Computed values

Task: estimate the LDA result for tetragonal GaIr2Zr (space group No. 123).
Answer: E_f -0.7 eV atom⁻¹

Task: estimate the r²SCAN result for tetragonal BeLi2SiTe4 (space group No. 82) (at 6 GPa).
Answer: volume per atom 24 Å^3/atom

Q: What does r²SCAN give for orthorhombic Cs3FH2 (space group No. 71) (+1.5% biaxial strain in the (001) plane, other dimensions held)?
A: The calculated lowest direct bandgap is 3.206 eV.

Task: estimate the PBEsol result for InSb (space group Cmcm) (+3.6% biaxial strain in the (010) plane).
Answer: density of electronic states g(E) within roughly 0.4 eV on either side of the Fermi level 0.425 states/eV per atom, E_strain 17.57 meV per atom and average in-plane stress (σ_xx + σ_yy)/2 (tensile > 0) 2.111 GPa